wurtzite gallium nitride, complex formed by a substitutional Ca impurity at the Ga site and a substitutional Li impurity at the Ga site, charge -2, spin 1/2, about Cs symmetry, nucleus: Ga with 4 N at 1.94 to 1.96 Å, 3.35 Å from the atom with the most spin; PBEsol on HSE06 geometries; e²qQ/h for ⁶⁹Ga 4.73 MHz; spin-up minus spin-down electron count in the atom's Voronoi cell -0.001 electrons